Computed values

One impact of a neutral 50 eV Ar atom on Cl-Si(100)(2×1) with one Si-Cl bond on each dimer atom (incident at 75° from the normal, on a line that passes 0.97 Å from Cl 1.9 Å above the top and 0.70 Å from Cl 1.9 Å above the top, slab at 0 K, depths below the host's highest atom, negative above it) was studied in r²SCAN molecular dynamics (remark: one trajectory, not a mean), where its slab kinetic energy at 118.4 fs equals 2.10 eV and its slab kinetic energy at 159.4 fs equals 2.05 eV.